compound & space group & system & theory & remark & isotropic ¹⁷⁷Hf hyperfine coupling a [MHz] & axial ¹⁷⁷Hf hyperfine coupling b (A∥ = a + 2b) [MHz] \\
\hline
β-Ga$_{2}$O$_{3}$ & C2/m & substitutional hafnium impurity at the gallium site adjacent to a substitutional calcium impurity at the gallium site, charge +1, spin 1/2, on the Ga site with 6 O at a mean 2.00 Å and the Ga site with 6 O at a mean 2.00 Å, about C1 symmetry, nucleus: Hf with 6 O at 1.96 to 2.16 Å, part of the defect, 5.16 Å from the atom with the most spin & r²SCAN on HSE06 geometries & the isotropic part lacks core polarization & -0.14 & 0.01 \\
baddeleyite-type HfO$_{2}$ & - & substitutional tin impurity at the hafnium site adjacent to a substitutional sulfur impurity at the oxygen site, charge -1, spin 1/2, on the O site with 3 Hf at a mean 2.08 Å, about C1 symmetry, nucleus: Hf with 7 O at 2.06 to 2.20 Å, 3.88 Å from the atom with the most spin & r²SCAN on HSE06 geometries & this charge is never the stable one; the isotropic part lacks core polarization & 10.9 & 0.93 \\
ordered Hf$_{0.5}$Zr$_{0.5}$O$_{2}$ & Pc & substitutional yttrium impurity at the zirconium site adjacent to a substitutional carbon impurity at the oxygen site, polar orthorhombic phase, Hf and Zr in alternate (001) planes, charge +2, spin 1/2, on the O site with 2 Hf and 2 Zr at a mean 2.19 Å, about C1 symmetry, nucleus: Hf with 6 O at 2.02 to 2.30 Å and 1 C at 2.26 Å, 2.26 Å from the atom with the most spin & r²SCAN on HSE06 geometries & the isotropic part lacks core polarization & 40.1 & 10.4 \\
quartz (SiO$_{2}$) & P3$_{2}$21 & interstitial copper atom adjacent to a substitutional hafnium impurity at the silicon site, charge 0, spin 1/2, about C1 symmetry, nucleus: Hf with 4 O at 1.93 to 1.98 Å and 1 Cu at 2.61 Å, part of the defect, 2.61 Å from the atom with the most spin & PBEsol on HSE06 geometries & hardly checked against measurements for such a metal; this charge is never the stable one; the isotropic part lacks core polarization & 217 & 9.42 \\
wurtzite AlN & - & substitutional magnesium impurity at the aluminum site adjacent to a substitutional hafnium impurity at the aluminum site, charge +1, spin 1/2, about Cs symmetry, nucleus: Hf with 5 N at 2.01 to 2.92 Å, part of the defect, 5.03 Å from the atom with the most spin & HSE06 & the isotropic part lacks core polarization & 4.75 & 0.59 \\
beta-Si3N4 & P63/m & Ge on Si's site next to Hf on Si's site, charge -1, spin 1/2, about C1 symmetry, nucleus: Hf with 5 N at 2.00 to 2.66 Å, part of the defect and with the most spin & r²SCAN on HSE06 geometries & hardly checked against measurements for such a metal; this charge is never the stable one; the orbital term is left out, and may be large; the isotropic part lacks core polarization & 38.0 & 14.4 \\
HfSiO4 & I41/amd & Al on Si's site next to F on O's site, charge +1, spin 1/2, about C1 symmetry, nucleus: Hf with 8 O at 2.05 to 2.29 Å, 2.2 Å from the atom with the most spin & PBEsol on HSE06 geometries & the isotropic part lacks core polarization & -9.02 & -0.36 \\